Calculated properties

With B3LYP-D4/C-PCM, we obtain for the intermediate in the aqueous cleavage of the Ge-Ge bond of Ge(OGeH3)(GeH3)2-GeH3 (a cluster model of germanium under its native oxide) by HF (3 further explicit waters, etchant at 1 mol/L, direct path with no adduct; at this point: with the bond broken and a new group on the center) a length of the Ge–Ge bond to the leaving group of 4.057 Å, a Ge-F bond length (entering group) of 1.822 Å and an entering group–reaction centre–leaving group bond angle of 172 deg.
Calculations on the first intermediate in the aqueous cleavage of the Ge-Ge bond of GeH2(OH)-GeH3 (a cluster model of germanium) by OH⁻ with N(CH3)4⁺ (3 further explicit waters, etchant at 1 mol/L, its parts already together, associative path; at this point: adduct) with B3LYP-D4/C-PCM yield a length of the Ge–Ge bond to the leaving group of 2.438 Å.